Ra5Bi2O2 (P4/mmm)
functional: r2SCAN+rVV10
crystallographic density Dx: 7.88 g/cm³
energy above the lowest-energy combination of other phases: 41 meV atom⁻¹
cohesive energy: 3.89 eV atom⁻¹